First-principles data

[SevenNet-0+D3(BJ) (machine-learned potential)] Nb2Co2SnPb (P-4m2): ΔH_mix relative to NbCoSn (F-43m) and NbCoPb (F-43m) = 3.355 meV atom⁻¹
[GGA-PBEsol] quartz-type germanium oxide(0001), film thickness 9.5 Å: mean NN distance = 1.743 angstrom, distance between the top and bottom atomic planes of the slab = 7.099 angstrom, smallest interatomic separation = 1.735 angstrom
[GGA-PBE] InGa2Sb3 (Cm), Va_Ga (q = 0), 30-atom supercell: theoretical gap between the highest occupied and lowest unoccupied levels = 0.000 eV
[HSE03] arsenic(III) selenide (As2Se3) (C2/m), 2D form, 3 monolayers: theoretical minimum vertical band gap = 1.047 eV [measured: bulk As2Se3 (phase not stated): smallest direct gap = 2.2 eV (single crystal, optical absorption and photoconduction)]
[GGA-PBE] gallium(III) nitride (GaN): theoretical largest E_g near the Fermi energy = 1.734 eV, theoretical gap between the highest occupied and lowest unoccupied levels = 1.734 eV [measured: band gap = 3.39 eV (300 K)]
[GGA-PBE] strontium disilicide (SrSi2) (R-3m), (11-20) slab, film thickness 5.8 Å (remark: doubtful): electron work function = 2.14 eV
[GGA-PBEsol] Pt2GeSi(010) (P21/m), film thickness 7.3 Å (remark: doubtful: it includes the strain energy of another functional's geometry): γ_surf = 1.46 J/m2
[HSE06@PBE] hexagonal GaTe (P63/mmc), sheet, 3 layers: electron affinity = 3.97 eV
[GGA-PBEsol] InGa2AlO6 (R3): polycrystalline shear modulus in the Voigt-Reuss-Hill approximation = 94.11 GPa, Young's modulus (Voigt–Reuss–Hill average) = 244.6 GPa, stiffness matrix element C11 = 370.4 GPa, stiffness matrix element C12 = 168.6 GPa, stiffness matrix element C13 = 116.0 GPa, stiffness matrix element C33 = 305.9 GPa
[optB86b-vdW] PdZnAl4(11-20) (R-3m), film thickness 8.3 Å: electron work function = 4.56 eV
[r²SCAN] CaGe, (001) slab, ~8 Å thick: D(E) averaged from about 0.2 eV below to about 0.2 eV above E_F = 0.423 states/eV per atom
[SCAN] AsSbS3 (C2/m), Va_Sb (q = 0), 30-atom supercell (remark: doubtful: the moment doesn't fit the electron count, so bands are partly filled on this k-mesh): net spin magnetization integrated over the cell = 0.557 μ_B, largest local magnetic moment (spin contribution) = 0.052 μ_B
[DFT-LDA] RuCuAl2(110) (P4/mmm), film thickness 10.7 Å: mean NN distance = 2.519 angstrom, distance between the top and bottom atomic planes of the slab = 8.635 angstrom, smallest interatomic separation = 2.476 angstrom
[GGA-PBE] Ge3C2 (Cm): cell volume per atom = 14.2 Å^3/atom
[HSE06+D3(BJ)] chalcopyrite cadmium germanium arsenide(110), film thickness 4.2 Å: theoretical minimum vertical band gap = 1.585 eV [measured: bulk CdGeAs2 (I-42d): band gap = 0.53 eV (0 K)]
[GGA-PBEsol] anti-CdCl2-type cesium monoxide(11-20), film thickness 8.3 Å: IP = 2.12 eV